DFT results

When chd* → cyclo[CH$_2$CHCHCHCHCH]* + H* on Mo(110) with 10.7 F nm⁻² preadsorbed (1.12 nm² cell, chd: 1,3-cyclohexadiene) is calculated with RPBE//rev-vdW-DF2 (remark: the layer rearranges into a higher form than its reference, and a lower one may exist; the layer has a lower arrangement that the search missed), the activation barrier from the adsorbed reactant is 0.31 eV.
When the loss of one Cl atom from adsorbed IrCl3 to the Ir(111) surface, leaving IrCl2* and Cl*, at a zinc precoverage of 15.5 atoms per nm² (1.03 nm² surface supercell) is calculated with RPBE//rev-vdW-DF2 (remark: it may split as it lands), the activation barrier from the adsorbed reactant is 0.32 eV.
We ran RPBE//rev-vdW-DF2 on CH$_2$C(O)CHC(O)O(ads) → CHC(O)CHC(O)O(ads) + H(ads) on the Rh(100) surface and found that its activation barrier from the adsorbed reactant is 0.80 eV.
We ran RPBE//rev-vdW-DF2 on the reaction Ru(dmbd)(CO)3* → Ru(dmbd)(CO)2* + CO* on Ru(0001) precovered with 10.1 H per nm² (1.59 nm² cell, dmbd: 2,3-dimethylbutadiene) (remark: a ligand is bound by another atom than usual; the search may have missed a lower arrangement of the layer; the top lies below the separated reactants or products) and found that its activation barrier from the adsorbed reactant is -0.16 eV.